Calculated properties

A neutral magnesium self-interstitial (Mg(i)) in MgCd2Zn2O5 (Cm) (calculated in a cell of 30 atoms) was studied in DFT (r2SCAN), where its greatest distance moved by any host atom equals 1.205 Å.

Ca4MnHgO6 (C2/m) was studied in BLYP+U, where its magnetic moment equals 0.4 μB per atom.

Within HSE06+D3(BJ), substitutional aluminum on the tin site (Al(Sn)) (next to 4 S and 2 Se) in Hf2Sn2S7Se (Pm) (1-in-4 replacement) is found to have a calculated max. energy gap near E_F of 0.449 eV and a calculated gap between the highest occupied and lowest unoccupied levels of 0.000 eV.

The (101) facet of RhCo (P4/mmm) (d_slab = 10.5 Å) was studied in DFT (r2SCAN), where its magnetic moment equals 1.6 μB per atom.

Substitutional phosphorus on the arsenic site (P(As)) (4-fold site) in Ca2Cu4GeAs3 (C222) (1-in-9 replacement) was studied in DFT (r2SCAN), where its DOS near E_F (about ±0.4 eV) equals 0.276 states/eV per atom.

Within HISS, a free-standing 2D crystal of HfZrVS6 (P312) (thickness 1 layer) (remark: doubtful) is found to have an EA of 5.9 eV.

Cd substituting for Mg in Ca2MgCu4 (I4/mcm) (1 in 4) was studied in DFT (r2SCAN), where its substitution energy equals 0.1 eV.

Within HSE12, a neutral selenium vacancy defect (Vac(Se)) (site 6 of 9) in Pt5Se9Te (P3m1) (calculated in a cell of 60 atoms) is found to have a DOS near E_F (about ±0.4 eV) of 0.135 states/eV per atom.

Within DFT (r2SCAN), a (10-10)-cut slab of YAgSn (approximately 8 Å thick) is found to have a calculated band-gap energy of 0.0 eV.

Cs4H3Br (Pmmm) was studied in MS2 (remark: doubtful), where its effective mass of electrons equals 0.66 m_0.

A neutral copper antisite on the cobalt site (Cu(Co)) in Ag3CuCo2Sn2 (R-3m) (calculated in a cell of 32 atoms) was studied in hybrid DFT (HSE06) (remark: doubtful), where its net μ_spin per cell equals 12.18 μ_B and its maximum atom-resolved spin moment equals 1.921 μ_B.

Within hybrid DFT (HSE06), BeZn7Te8 (Amm2) is found to have a calculated max. energy gap near E_F of 2.409 eV and a calculated gap between the highest occupied and lowest unoccupied levels of 2.409 eV.

Within hybrid DFT (HSE06), a neutral aluminum vacancy defect (Vac(Al)) in NiAl6 (R-3) (calculated in a cell of 63 atoms) is found to have a DOS near E_F (about ±0.4 eV) of 0.316 states/eV per atom.

Within DFT-LDA, Ti5Se4 (I4/m) (remark: doubtful: it includes the strain energy of another functional's geometry) is found to have an enthalpy of formation of -1.1 eV atom⁻¹.

The (100) surface of CaMgIn (P4/nmm) (13.3 Å film) was studied in DFT (r2SCAN) (remark: doubtful), where its DOS near E_F (about ±0.2 eV) equals 0.482 states/eV per atom.

Within DFT (PBEsol), a neutral scandium vacancy defect (Vac(Sc)) (site 2 of 3) in Sc5Pd4Au (P4/mmm) (supercell size: 40 atoms, reference: pure elements) (remark: doubtful) is found to have a formation enthalpy of 2.5 eV.

Substitutional bismuth on the sulfur site (Bi(S)) in silver thioarsenate (I-42m) (1-in-32 replacement) was studied in hybrid DFT (HSE06), where its calculated max. energy gap near E_F equals 0.879 eV, its calculated gap between the highest occupied and lowest unoccupied levels equals 0.879 eV, its net μ_spin per cell equals 1 μ_B and its maximum atom-resolved spin moment equals 0.286 μ_B.

Within N12, substitutional iodine on the tellurium site (I(Te)) in Ca4BiTe2Br (I4/mmm) (1-in-10 replacement) (remark: doubtful: it includes the strain energy of another functional's geometry) is found to have a substitution energy of 0.7 eV.

The (11-20) facet of BeCd4SSe4 (R3m) (d_slab = 6.2 Å) was studied in hybrid DFT (HSE06), where its E_surf equals 0.3 J/m2.

Within DFT (PBEsol), a neutral nickel vacancy defect (Vac(Ni)) in CrNiGe (Cmcm) (calculated in a cell of 24 atoms) is found to have a DOS near E_F (about ±0.4 eV) of 0.683 states/eV per atom, a net μ_spin per cell of 0.000 μ_B and a maximum atom-resolved spin moment of 2.358 μ_B.

Within hybrid DFT (HSE06), Ga2B4As3Sb3 (P3m1) is found to have a calculated max. energy gap near E_F of 0.916 eV and a calculated gap between the highest occupied and lowest unoccupied levels of 0.916 eV.

A free-standing 2D crystal of platinum disulfide (P63mc) (thickness 1 layer) was studied in r²SCAN+D3(BJ), where its ionization potential (IP) equals 6.6 eV.

Within DFT (PBEsol), Lu4Sn3GeO14 (R-3m) (remark: doubtful) is found to have an orientationally averaged effective hole mass (harmonic average) of 1.110 m_0.

Within optB88-vdW, MoAl5 (P6322) is found to have a DOS near E_F (about ±0.4 eV) of 0.201 states/eV per atom.